{"formula": "ZrSiO4", "sg": "I41/amd", "case": "N on O's site next to P on Si's site, charge +1, spin 1/2, about Cs symmetry, nucleus: Zr with 7 O at 2.12 to 2.42 Å and 1 N at 2.33 Å, 2.33 Å from the atom with the most spin", "xc": "DD-PBE0 on HSE06 geometries", "remark": "the isotropic part lacks core polarization", "b(⁹¹Zr) (axial hf coupling, A∥ = a + 2b) [MHz]": 0.46}